Within an independent-particle absorption spectrum (r²SCAN+rVV10, shifted to HSE06's gap), InS (P63mc) is found to have a calculated absorption onset offset E_onset − Eg of 0.08 eV, a 589 nm birefringence of 0.231 and a refractive index at a wavelength of 589 nm of 2.77.

inverse trirutile Cr2MoO6 (gap: G0W0, wavelength: 589, thickness: 500) was studied in an independent-particle absorption spectrum (r²SCAN+U, shifted to G0W0's gap), where its calculated absorption onset offset E_onset − Eg equals 0.41 eV, its refractive index at a wavelength of 589 nm equals 3.20 and its 589 nm birefringence equals 0.621.

Within an independent-particle absorption spectrum (r²SCAN, shifted to G0W0's gap), Mg6WO8 (No. 65) is found to have a calculated absorption onset offset E_onset − Eg of 0.43 eV, a 589 nm birefringence of 0.363 and a refractive index at a wavelength of 589 nm of 1.94.

HgZnSi2As4 (I-4) (gap: own, wavelength: 1064, thickness: 500) was studied in DFT-r2SCAN, where its calculated absorption onset offset E_onset − Eg equals 0.09 eV, its calculated Kane parameter Ep for the transition across the lowest direct bandgap equals 4.76 eV, its refractive index at a wavelength of 1064 nm equals 3.61 and its 1064 nm birefringence equals 0.012.

PtSnSe (No. 198) (gap: HSE06, wavelength: 589, thickness: 500) was studied in an independent-particle absorption spectrum (r²SCAN+rVV10, shifted to HSE06's gap), where its calculated absorption onset offset E_onset − Eg equals 0.33 eV, its refractive index at a wavelength of 589 nm equals 4.82 and its 589 nm birefringence equals 0.000.

Experiment gives FeO (Fm-3m) a refractive index of 2.32 (at 589 nm, approximate value). Within an independent-particle absorption spectrum (r²SCAN+U, shifted to HSE06's gap), FeO (No. 40) (gap: HSE06, wavelength: 633, thickness: 200) is found to have a calculated absorption onset offset E_onset − Eg of 1.60 eV, a refractive index at a wavelength of 633 nm of 2.16 and a 633 nm birefringence of 0.084.

CaFeScO4 (P21/m) (gap: HSE06, wavelength: 193, thickness: 500) was studied in an independent-particle absorption spectrum (r²SCAN+U, shifted to HSE06's gap), where its calculated absorption onset offset E_onset − Eg equals 0.48 eV, its refractive index at a wavelength of 193 nm equals 2.26 and its 193 nm birefringence equals 0.272.

Within an independent-particle absorption spectrum (r²SCAN, shifted to HSE06's gap), CuSbTeS (No. 156) is found to have a calculated absorption onset offset E_onset − Eg of 0.14 eV, a 589 nm birefringence of 0.007 and a refractive index at a wavelength of 589 nm of 4.84.

AlSbO4 (No. 13) was studied in an independent-particle absorption spectrum (r²SCAN, shifted to G0W0's gap), where its calculated absorption onset offset E_onset − Eg equals 0.09 eV, its 589 nm birefringence equals 0.041 and its refractive index at a wavelength of 589 nm equals 1.85.

Within an independent-particle absorption spectrum (r²SCAN, shifted to G0W0's gap), Hf7ZrO16 (No. 1) is found to have a calculated absorption onset offset E_onset − Eg of 0.29 eV, a 230 nm birefringence of 0.084 and a refractive index at a wavelength of 230 nm of 2.33.

Ga2As2H2ICl (No. 156) was studied in an independent-particle absorption spectrum (r²SCAN, shifted to HSE06's gap), where its calculated absorption onset offset E_onset − Eg equals 0.08 eV, its 589 nm birefringence equals 0.420 and its refractive index at a wavelength of 589 nm equals 2.62.

Within an independent-particle absorption spectrum (r²SCAN, shifted to HSE06's gap), Mg2AuAlO4 (No. 10) is found to have a calculated absorption onset offset E_onset − Eg of 0.76 eV, a 589 nm birefringence of 0.463 and a refractive index at a wavelength of 589 nm of 2.36.